Simulation summary

ordered Sb₂S₁.₅Se₀.₅Te (R3m, #160), +5.4% shear deformation between [112̄0] and [11̄00]
functional: r2SCAN+D3(BJ)
remark: without LO-TO splitting
maximum zone-center phonon frequency (no LO-TO splitting): 267 cm-1